Calculations on Sr3CaAu2Sb2 [P-4m2] with SOGGA yield a heat of formation of -0.84 eV/atom.
With CAM-B3LYP, we obtain for Sn3SSe2 [C2/c] (on the lattice of Pb3SSe2) a calculated minimum direct band gap of 2.468 eV.